## amorphous In<sub>0.59</sub>Sn<sub>0.26</sub>Si<sub>0.08</sub>Ga<sub>0.07</sub>O<sub>1.67</sub>
r²SCAN with HSE06's shift results
remark: a learned potential made the glass
refractive index at a wavelength of 633 nm: 2.030

## amorphous SiZrBO<sub>x</sub>N<sub>y</sub> (Si:Zr:B = 76:15:9, O:N = 68:32)
r²SCAN+rVV10 results
remark: a learned potential made the glass
gravimetric density: 2.994 g/cc
modulus of elasticity: 117 GPa
average cation coordination number: 4.15
average bond distance: 1.747 Å
ΔE<sub>form</sub>: -2.32 eV per atom

## amorphous Al58B34Si8 oxide
r²SCAN with HSE06's shift results
remark: a learned potential made the glass
calculated Tauc bandgap E<sub>g</sub>: 6.64 eV
refractive index at a wavelength of 633 nm: 1.597

## amorphous LaYAlO<sub>x</sub>N<sub>y</sub> (La:Y:Al = 54:24:22, O:N = 61:39)
r²SCAN with HSE06's shift results
remark: a learned potential made the glass
calculated Tauc bandgap E<sub>g</sub>: 3.06 eV
refractive index at a wavelength of 633 nm: 2.279

## amorphous Sn<sub>0.38</sub>In<sub>0.36</sub>Ga<sub>0.26</sub>O<sub>1.69</sub>
r²SCAN with HSE06's shift results
remark: a learned potential made the glass
refractive index at a wavelength of 633 nm: 2.047

## amorphous Hf57Al43 oxynitride with 50% N
r²SCAN+rVV10 results
remark: a learned potential made the glass
gravimetric density: 7.477 g/cc
modulus of elasticity: 161 GPa
average cation coordination number: 5.07
average bond distance: 2.027 Å
ΔE<sub>form</sub>: -2.48 eV per atom

## amorphous Ta<sub>0.52</sub>Ga<sub>0.26</sub>Bi<sub>0.22</sub>O<sub>2.02</sub>
r²SCAN+rVV10 results
remark: a learned potential made the glass
gravimetric density: 7.343 g/cc
modulus of elasticity: 74.2 GPa
average cation coordination number: 5.32
average bond distance: 2.024 Å
ΔE<sub>form</sub>: -2.50 eV per atom

## amorphous Al<sub>0.41</sub>Ti<sub>0.21</sub>B<sub>0.2</sub>Si<sub>0.18</sub>O<sub>1.695</sub>
r²SCAN with HSE06's shift results
remark: a learned potential made the glass
calculated Tauc bandgap E<sub>g</sub>: 4.58 eV
refractive index at a wavelength of 633 nm: 1.727

## amorphous In75Si25 oxide
r²SCAN with HSE06's shift results
remark: a learned potential made the glass
refractive index at a wavelength of 633 nm: 1.930

## amorphous Pb<sub>0.31</sub>Si<sub>0.21</sub>La<sub>0.19</sub>Te<sub>0.29</sub>O<sub>1.595</sub>
r²SCAN with HSE06's shift results
remark: a learned potential made the glass
calculated Tauc bandgap E<sub>g</sub>: 3.79 eV
refractive index at a wavelength of 633 nm: 2.027

## amorphous Ga<sub>0.25</sub>Te<sub>0.09</sub>Se<sub>0.66</sub>
r²SCAN+rVV10 results
remark: a learned potential made the glass
gravimetric density: 4.662 g/cc
modulus of elasticity: 22.1 GPa
mean coordination: 2.76
average bond distance: 2.447 Å
ΔE<sub>form</sub>: -0.327 eV per atom

## amorphous Sn<sub>0.49</sub>Zn<sub>0.26</sub>In<sub>0.25</sub>O<sub>1.62</sub>
r2SCAN results
remark: a learned potential made the glass
static k value: 15.0

## amorphous SiCaO<sub>x</sub>N<sub>y</sub> (Si:Ca = 52:48, O:N = 81:19)
r²SCAN+rVV10 results
remark: a learned potential made the glass
gravimetric density: 2.871 g/cc
modulus of elasticity: 84.1 GPa
average cation coordination number: 5.03
average bond distance: 2.097 Å
ΔE<sub>form</sub>: -2.83 eV per atom

## amorphous Ga<sub>0.3</sub>Ge<sub>0.14</sub>Te<sub>0.56</sub>
r²SCAN with HSE06's shift results
remark: a learned potential made the glass; this method failed a lab check: Tauc gap, between like materials
calculated Tauc bandgap E<sub>g</sub>: 0.798 eV

## W<sub>0.72</sub>Cu<sub>0.28</sub> glass
r2SCAN results
remark: a learned potential made the glass
gravimetric density: 16.50 g/cc
mean coordination: 12.5
average bond distance: 2.788 Å
ΔE<sub>form</sub>: 0.459 eV per atom

## amorphous Ti<sub>0.5</sub>Zr<sub>0.32</sub>Hf<sub>0.18</sub>O<sub>2</sub>
r2SCAN results
remark: a learned potential made the glass
static k value: 25.3

## amorphous Si-H (5 at.% H, balance Si, density 2.312 g/cm³)
r2SCAN results
remark: a learned potential made the glass
static k value: 16.6

## amorphous Al<sub>0.51</sub>Ge<sub>0.28</sub>Si<sub>0.21</sub>O<sub>1.745</sub>
r²SCAN with HSE06's shift results
remark: a learned potential made the glass
calculated Tauc bandgap E<sub>g</sub>: 5.04 eV
refractive index at a wavelength of 633 nm: 1.634

## amorphous La<sub>0.61</sub>Ti<sub>0.39</sub>O<sub>1.695</sub>
r2SCAN results
remark: a learned potential made the glass
static k value: 25.3

## amorphous Si52Al37P11 oxide
r2SCAN results
remark: a learned potential made the glass
static k value: 5.11

## amorphous Si71La29 oxide
r²SCAN+rVV10 results
remark: a learned potential made the glass
gravimetric density: 3.615 g/cc
modulus of elasticity: 65.2 GPa
average cation coordination number: 4.80
average bond distance: 1.974 Å
ΔE<sub>form</sub>: -3.21 eV per atom

## amorphous Hf<sub>0.54</sub>La<sub>0.46</sub>O<sub>1.77</sub>
r²SCAN with HSE06's shift results
remark: a learned potential made the glass
calculated Tauc bandgap E<sub>g</sub>: 5.43 eV
refractive index at a wavelength of 633 nm: 2.057

## amorphous Ge<sub>0.05</sub>Te<sub>0.82</sub>Se<sub>0.13</sub>
r²SCAN with HSE06's shift results
remark: a learned potential made the glass
refractive index at a wavelength of 1550 nm: 4.670

## amorphous Si<sub>0.85</sub>Na<sub>0.15</sub>O<sub>1.775</sub>
r2SCAN results
remark: a learned potential made the glass
static k value: 4.32

## amorphous Si<sub>0.67</sub>La<sub>0.27</sub>Zn<sub>0.06</sub>O<sub>1.805</sub>
r2SCAN results
remark: a learned potential made the glass
static k value: 9.03

## amorphous SiTaO<sub>x</sub>N<sub>y</sub> (Si:Ta = 72:28, O:N = 85:15)
HSE06 results
remark: a learned potential made the glass
calculated bandgap with tail states: 4.12 eV

## amorphous In<sub>0.78</sub>Al<sub>0.12</sub>Sn<sub>0.1</sub>O<sub>1.55</sub>
r²SCAN with HSE06's shift results
remark: a learned potential made the glass
refractive index at a wavelength of 633 nm: 2.074

## amorphous AlMgSiBO<sub>x</sub>N<sub>y</sub> (Al:Mg:Si:B = 43:23:18:16, O:N = 53:47)
r²SCAN+rVV10 results
remark: a learned potential made the glass
average bond distance: 1.829 Å
ΔE<sub>form</sub>: -2.10 eV per atom

## amorphous HfZrO<sub>x</sub>N<sub>y</sub> (Hf:Zr = 62:38, O:N = 53:47)
r2SCAN results
remark: a learned potential made the glass
static k value: 26.4

## amorphous C53H47 at 2.201 g/cm³
r²SCAN+rVV10 results
remark: a learned potential made the glass
modulus of elasticity: 257 GPa
mean coordination: 3.72
average bond distance: 1.502 Å
ΔE<sub>form</sub>: 0.170 eV per atom
scalar pressure: 23 GPa

## amorphous Zr<sub>0.37</sub>Ta<sub>0.31</sub>La<sub>0.24</sub>Si<sub>0.08</sub>O<sub>2.035</sub>
r2SCAN results
remark: a learned potential made the glass
static k value: 19.5

## amorphous Al66Si21Ti13 oxide
r2SCAN results
remark: a learned potential made the glass
static k value: 8.63